Simulation summary

Al₂Ca₃Te₂O₁₂ (space group I4₁/acd) was studied in r2SCAN meta-GGA, where its formation energy per atom equals -2.47 eV/atom. Ce₆UO₁₅ (cerium uranium oxide) (space group P3m1) was studied in r2SCAN meta-GGA, where its formation energy per atom equals -3.60 eV/atom. K15In7Ir8O30 (space group Cm) was studied in r2SCAN meta-GGA, where its formation energy per atom equals -1.41 eV/atom. TlAc₃O₃ (thallium actinium oxide) (space group C2/m) was studied in r2SCAN+rVV10, where its formation energy per atom equals -2.75 eV/atom. Within r2SCAN+rVV10, Ho₃Er₃Ta₄B₂₀ (holmium erbium tantalum boride) (space group P6/mmm) is found to have a formation energy per atom of -0.83 eV/atom. Th₂ZrO₆ (thorium zirconium oxide) (space group Immm) was studied in r2SCAN meta-GGA, where its formation energy per atom equals -3.95 eV/atom. Within optB86b-vdW, BaIn₂Te₂ (barium indium telluride) (space group R3̄m) is found to have a formation energy per atom of -0.84 eV/atom. MgHf15C8N8 (space group P1) was studied in DFT-LDA, where its formation energy per atom equals -1.55 eV/atom. Gd₄PdGa₁₂ intermetallic (space group Im3̄m) was studied in r2SCAN meta-GGA, where its formation energy per atom equals -0.63 eV/atom. Fe₆GeAs (space group P6̄m2) was studied in r2SCAN meta-GGA, where its formation energy per atom equals -0.03 eV/atom. Within HSE06 hybrid DFT, TiO₂ (titanium oxide) (space group Pbcn) is found to have a formation energy per atom of -3.17 eV/atom. In the lab, TiO2 (rutile, P42/mnm) shows a formation enthalpy of -942 kJ/mol (298 K). Li₁₃Zn₁₁N₁₂ (lithium zinc nitride) (space group P1) was studied in r2SCAN meta-GGA, where its formation energy per atom equals -0.39 eV/atom. Within r2SCAN+rVV10, Ta₄MnAg₅Cs₁₀Te₂₀ (space group C2/c) is found to have a formation energy per atom of -0.76 eV/atom. Within r2SCAN meta-GGA, Ca₄Re₂₅ intermetallic (space group I4̄3m) is found to have a formation energy per atom of 0.14 eV/atom. ScMg₂Ir₂ intermetallic (space group I4/mmm) was studied in r2SCAN meta-GGA, where its formation energy per atom equals -0.66 eV/atom. Ti3GaN (space group Cmcm) was studied in r2SCAN meta-GGA, where its formation energy per atom equals -1.18 eV/atom.